First-principles data

Sn2ZnPt9 [P4/mmm, No. 123], Sb atom occupying a Sn lattice site (Sb_Sn), 1 of 8 replaced by HSE06 -> electronic DOS in a window of about ±0.4 eV centered on the Fermi energy 0.407 states/eV per atom
La2CaTe3 [P-3m1, No. 164], (10-10) surface plane, 3.9 Å thick layer by r²SCAN -> γ_surf 0.89 J/m2
FePd2Cu [I4/mmm], (100) surface, 5.8 Å film by r²SCAN -> work function 4.63 eV
Sn2Si5C [I-4, No. 82] by GFN1-xTB (tight binding) -> elastic constant C44 48.91 GPa, frequency of the highest optical mode at Γ in the computed cell 590.8 cm⁻¹, Poisson's ratio (Voigt–Reuss–Hill average) 0.328, polycrystalline longitudinal elastic wave velocity v_l 6.173 km s⁻¹, shear sound speed (polycrystalline) 3.122 km s⁻¹, Debye temperature Θ_D from the average sound velocity 382.3 K
MgTi4Rh5 [P4/mmm], (110) surface, 6.6 Å film by r²SCAN+SOC (remark: doubtful: it includes the strain energy of another functional's geometry) -> γ_surf 1.75 J/m2
SnHfO4 [Cmmm, No. 65], Bi atom occupying a Sn lattice site (Bi_Sn), 1 of 8 replaced by PBEsol -> net μ_spin per cell 0.926 μ_B, largest single-site spin moment (m_max) 0.144 μ_B
CrTa2S6 [C2/m, No. 12] by HSE06+D3(BJ) (remark: doubtful: it includes the strain energy of another functional's geometry) -> heat of formation -1.17 eV/atom
GaAl3Mn4Ge4 [I4mm, No. 107] by PET-OMat-S (machine-learned potential) -> average volume per atom 14.9 Å^3/atom
GaCo2Zr5 [I4/mcm, No. 140], Pb atom occupying a Ga lattice site (Pb_Ga), 1 of 4 replaced by HSE06 -> electronic DOS in a window of about ±0.4 eV centered on the Fermi energy 0.741 states/eV per atom
CoFeSi [P-62m, No. 189], (10-10) surface plane, 10.1 Å thick layer by PBEsol -> net spin moment 0.94 Bohr magnetons per atom
CrKS2O8 [P-3, No. 147] by HSE06 -> calculated max. energy gap near E_F 5.049 eV, calculated E_LUMO − E_HOMO 5.049 eV, largest single-site spin moment (m_max) 2.607 μ_B
RhCoLa2O6 [R-3, No. 148] by PBEsol -> average volume per atom 11.8 Å^3/atom
CdTlRbSe2 [C2/m, No. 12] by LDA -> calculated max. energy gap near E_F 1.202 eV, calculated E_LUMO − E_HOMO 1.202 eV
NbTaTi2O8 [Immm, No. 71], (0 1 0) surface plane, 9.9 Å thick layer by PBEsol (remark: doubtful) -> γ_surf 1.03 J/m2
NbLaSi3 [P63/mmc, No. 194] by SG4 (remark: doubtful: it includes the strain energy of another functional's geometry) -> heat of formation -0.76 eV/atom
HgCd2MgS4 [Pm, No. 6], neutral Hg vacancy (V_Hg), 32 atoms/cell by r²SCAN -> average outward movement of the atoms coordinating the defect site -0.038 Å, displacement d_max of the most displaced host atom 0.138 Å